{"formula": "CoGa2S4", "sg": "I-4", "xc": "HSE06", "theoretical band-gap energy [eV]": 3.02}
{"formula": "LaMoN3", "sg": "P2_1/m", "xc": "r2SCAN", "theoretical band-gap energy [eV]": 1.65}
{"formula": "Nb4S3Se5", "sg": "P3m1", "case": "-2.4% uniaxial strain along [1-100]", "xc": "r2SCAN+D3(BJ)", "theoretical band-gap energy [eV]": 0.00}
{"formula": "RbMoSeO6", "sg": "P312", "case": "+3% uniaxial strain along [11-20], other dimensions held", "xc": "HSE06", "theoretical band-gap energy [eV]": 0.00}
{"formula": "TaBSe", "sg": "R-3m", "xc": "r2SCAN", "theoretical band-gap energy [eV]": 0.00}
{"formula": "ZrCuAg2", "sg": "I-4m2", "case": "on the lattice of ZrAuAg2", "xc": "HSE06", "theoretical band-gap energy [eV]": 0.00}
{"formula": "Ca6Te2Se3", "sg": "C2/m", "xc": "N12-SX", "theoretical band-gap energy [eV]": 0.94}
{"formula": "potassium lanthanum tetrafluoride", "sg": "P4/mmm", "case": "on the lattice of RbLaF4", "xc": "HSE06", "theoretical band-gap energy [eV]": 8.51}
{"formula": "Os3As2", "sg": "P-3m1", "case": "+4.5% shear strain between [0001] and [11-20]", "xc": "r2SCAN+SOC", "theoretical band-gap energy [eV]": 0.00}
{"formula": "CaPb2F6", "sg": "Immm", "case": "on the lattice of SrPb2F6", "xc": "HSE06", "theoretical band-gap energy [eV]": 5.80}
{"formula": "In3AlP2As2", "sg": "P3m1", "xc": "MGGAC", "theoretical band-gap energy [eV]": 1.69}
{"formula": "AgSeO3", "sg": "P21/m", "xc": "HSE06", "theoretical band-gap energy [eV]": 2.37}